- a free-standing (101) film of 8 cation layers cut from tetragonal (P42/nmc) HfO2, indexed on a 3.6 × 3.6 × 5.2 Å cell, with 4 H2O taken up on each face per 45 Å² cell: r²SCAN+rVV10 (remark: not checked against measurements; it may have no barrier to the lower form; only metastable) mean bond distance from surface O to its 3 nearest-neighbor cations 2.07 Å, average Bader charge of surface O_3c -1.29 e, mean bond distance from surface O to its 4 nearest-neighbor cations 2.23 Å, average Bader charge of surface O_4c -1.33 e, mean metal–ligand bond length of surface OH species attached to 1 metal centre 2.11 Å, average Bader charge of surface OH bonded to 1 cation -0.70 e